[DFT-r2SCAN] AlSb (F-43m) with C on 3.12% of the Sb sites (5.4×10²⁰ cm⁻³), periodic array of neutral dopants, at the undoped r2SCAN+rVV10 lattice, no spin-orbit coupling (remark: not checked against measurements): distance of the Fermi level below the top of the valence band when as many holes are added to the undoped host's rigid bands = 0.174 eV, Fermi-level density of states N(E_F) for the same number of holes in rigid host bands = 4.7e+21 per eV per cm³
[TASK on r2SCAN geometries] cubic BN (F-43m) doped with Mg on 6.25% of the B sites (5.3×10²¹ cm⁻³), periodic array of neutral dopants, at the undoped r2SCAN lattice, no spin-orbit coupling (remark: not checked against measurements): Fermi level position below the valence band maximum of the undoped host at the same hole concentration with a jellium background = 0.516 eV
[HSE06 on r2SCAN geometries] AlSb (F-43m) with Be on 3.12% of the Al sites (5.4×10²⁰ cm⁻³), periodic array of neutral dopants, at the undoped r2SCAN+rVV10 lattice, no spin-orbit coupling (remark: not checked against measurements): depth of the Fermi level below the VBM = 0.179 eV, E_C − E_F = 1.882 eV
[LAK on r2SCAN geometries] beryllium-doped InAlP2 (P-4m2) with [Be_Al] = 1.4×10²¹ cm⁻³ (12.5% of that sublattice), ordered alloy, periodic array of neutral dopants, at the undoped r2SCAN lattice, no spin-orbit coupling (remark: not checked against measurements): depth of the Fermi level below the VBM = 0.276 eV, E_C − E_F = 2.586 eV
[LAK on r2SCAN geometries] InAlP2 (P-4m2) with C replacing 3.12% of the P atoms, i.e. 6.8×10²⁰ C atoms per cm³, ordered alloy, periodic array of neutral dopants, at the undoped r2SCAN lattice, no spin-orbit coupling (remark: not checked against measurements): distance of the Fermi level below the top of the valence band when as many holes are added to the undoped host's rigid bands = 0.201 eV, Fermi-level density of states N(E_F) for the same number of holes in rigid host bands = 7e+21 per eV per cm³
[TASK on r2SCAN geometries] CdTe:Na (F-43m, N_Na = 4.5×10²⁰ cm⁻³, 3.12% of Cd sites), periodic array of neutral dopants, at the undoped r2SCAN+rVV10 lattice, no spin-orbit coupling (remark: not checked against measurements): depth of the Fermi level below the VBM = 0.117 eV, E_C − E_F = 2.155 eV
[LAK on r2SCAN geometries] diamond (Fd-3m) with 3.12% of the C atoms replaced by B (5.5×10²¹ cm⁻³), periodic array of neutral dopants, at the undoped r2SCAN lattice, no spin-orbit coupling (remark: not checked against measurements): Fermi level position below the valence band maximum of the undoped host at the same hole concentration with a jellium background = 0.832 eV
[TASK on r2SCAN geometries] Si (Fd-3m) doped with 1.56 at.% substitutional Zn (7.7×10²⁰ cm⁻³), periodic array of neutral dopants, at the undoped r2SCAN lattice, no spin-orbit coupling (remark: not checked against measurements; the band is ill-defined at some k-points; the Fermi level is uncertain): depth of the Fermi level below the VBM = 0.366 eV, E_C − E_F = 1.156 eV
[HSE06 on r2SCAN+rVV10 geometries] hexagonal 2H-WS2 (P63/mmc) with W sites 3.12% occupied by V (5.7×10²⁰ dopants/cm³), bulk layered crystal, periodic array of neutral dopants, at the undoped r2SCAN+rVV10 lattice, no spin-orbit coupling (remark: not checked against measurements): distance of the Fermi level below the top of the valence band when as many holes are added to the undoped host's rigid bands = 0.382 eV, Fermi-level density of states N(E_F) for the same number of holes in rigid host bands = 2.5e+21 per eV per cm³
[TASK on r2SCAN geometries] B-doped Si3Ge (P-4m2, 1.04% of Si sites substituted, 3.8×10²⁰ cm⁻³), ordered alloy, periodic array of neutral dopants, site beside 4 Si, at the undoped r2SCAN lattice, site symmetry -42m, no spin-orbit coupling (remark: not checked against measurements; another form is close in energy, and other methods may prefer it): Fermi level position below the valence band maximum of the undoped host at the same hole concentration with a jellium background = 0.209 eV
[LAK on r2SCAN geometries] AlAs (F-43m) with Zn on 3.12% of the Al sites (6.8×10²⁰ cm⁻³), periodic array of neutral dopants, at the undoped r2SCAN lattice, no spin-orbit coupling (remark: not checked against measurements): depth of the Fermi level below the VBM = 0.131 eV, E_C − E_F = 2.239 eV
[LAK on r2SCAN geometries] GaP (F-43m) with Ge on 3.12% of the P sites (7.7×10²⁰ cm⁻³), periodic array of neutral dopants, at the undoped r2SCAN lattice, no spin-orbit coupling (remark: not checked against measurements): Fermi level position below the valence band maximum of the undoped host at the same hole concentration with a jellium background = 0.207 eV
[TASK on r2SCAN geometries] cadmium-doped GaAlAs2 (P-4m2) with [Cd_Ga] = 1.4×10²¹ cm⁻³ (12.5% of that sublattice), ordered alloy, periodic array of neutral dopants, at the undoped r2SCAN lattice, no spin-orbit coupling (remark: not checked against measurements): distance of the Fermi level below the top of the valence band when as many holes are added to the undoped host's rigid bands = 0.296 eV, Fermi-level density of states N(E_F) for the same number of holes in rigid host bands = 7.4e+21 per eV per cm³
[LAK on r2SCAN geometries] ZnSe:Na (F-43m, N_Na = 3.4×10²⁰ cm⁻³, 1.56% of Zn sites), periodic array of neutral dopants, at the undoped r2SCAN lattice, no spin-orbit coupling (remark: not checked against measurements): distance of the Fermi level below the top of the valence band when as many holes are added to the undoped host's rigid bands = 0.089 eV, Fermi-level density of states N(E_F) for the same number of holes in rigid host bands = 5.8e+21 per eV per cm³
[DFT-r2SCAN] Mg-doped InAlP2 (P-4m2, 6.25% of Al sites substituted, 6.8×10²⁰ cm⁻³), ordered alloy, periodic array of neutral dopants, at the undoped r2SCAN lattice, no spin-orbit coupling (remark: not checked against measurements): distance of the Fermi level below the top of the valence band when as many holes are added to the undoped host's rigid bands = 0.213 eV, Fermi-level density of states N(E_F) for the same number of holes in rigid host bands = 6.8e+21 per eV per cm³
[TASK on r2SCAN geometries] ZnTe:Cu (F-43m, N_Cu = 5.6×10²⁰ cm⁻³, 3.12% of Zn sites), periodic array of neutral dopants, at the undoped r2SCAN+rVV10 lattice, no spin-orbit coupling (remark: not checked against measurements): depth of the Fermi level below the VBM = 0.128 eV, E_C − E_F = 2.637 eV
[LAK on r2SCAN geometries] GaAlAs2 (P-4m2) with Zn on 6.25% of the Al sites (6.8×10²⁰ cm⁻³), ordered alloy, periodic array of neutral dopants, at the undoped r2SCAN lattice, no spin-orbit coupling (remark: not checked against measurements): depth of the Fermi level below the VBM = 0.176 eV, E_C − E_F = 1.922 eV
[HSE06 on r2SCAN geometries] P-4m2 InAlP2 doped with 1.4×10^21 cm^-3 C on P sites (6.25% substitution), ordered alloy, periodic array of neutral dopants, at the undoped r2SCAN lattice, no spin-orbit coupling (remark: not checked against measurements): Fermi level position below the valence band maximum of the undoped host at the same hole concentration with a jellium background = 0.317 eV
[HSE06 on r2SCAN geometries] SiGe:Zn (F-43m, N_Zn = 7.3×10²⁰ cm⁻³, 3.12% of Ge sites), ordered alloy, periodic array of neutral dopants, at the undoped r2SCAN lattice, no spin-orbit coupling (remark: not checked against measurements): distance of the Fermi level below the top of the valence band when as many holes are added to the undoped host's rigid bands = 0.446 eV, Fermi-level density of states N(E_F) for the same number of holes in rigid host bands = 5.4e+21 per eV per cm³
[DFT-r2SCAN] F-43m GaSb with [Be_Ga] = 1.1×10²¹ cm⁻³ (6.25% of Ga sites), periodic array of neutral dopants, at the undoped r2SCAN+rVV10 lattice, no spin-orbit coupling (remark: not checked against measurements): distance of the Fermi level below the top of the valence band when as many holes are added to the undoped host's rigid bands = 0.388 eV, Fermi-level density of states N(E_F) for the same number of holes in rigid host bands = 4.8e+21 per eV per cm³
[HSE06 on r2SCAN geometries] SiGe:V (F-43m, N_V = 7.3×10²⁰ cm⁻³, 3.12% of Ge sites), ordered alloy, periodic array of neutral dopants, at the undoped r2SCAN lattice, no spin-orbit coupling (remark: not checked against measurements): depth of the Fermi level below the VBM = 0.186 eV, E_C − E_F = 1.362 eV
[DFT-r2SCAN] F-43m SiGe with [Zn_Ge] = 1.5×10²¹ cm⁻³ (6.25% of Ge sites), ordered alloy, periodic array of neutral dopants, at the undoped r2SCAN lattice, no spin-orbit coupling (remark: not checked against measurements): Fermi level position below the valence band maximum of the undoped host at the same hole concentration with a jellium background = 0.668 eV
[DFT-r2SCAN] F-43m BP with [Si_P] = 1.3×10²¹ cm⁻³ (3.12% of P sites), periodic array of neutral dopants, at the undoped r2SCAN lattice, no spin-orbit coupling (remark: not checked against measurements): depth of the Fermi level below the VBM = 0.334 eV, E_C − E_F = 1.655 eV
[TASK on r2SCAN geometries] CdTe (F-43m) with P on 1.56% of the Te sites (2.3×10²⁰ cm⁻³), periodic array of neutral dopants, at the undoped r2SCAN+rVV10 lattice, no spin-orbit coupling (remark: not checked against measurements): depth of the Fermi level below the VBM = 0.078 eV, E_C − E_F = 2.034 eV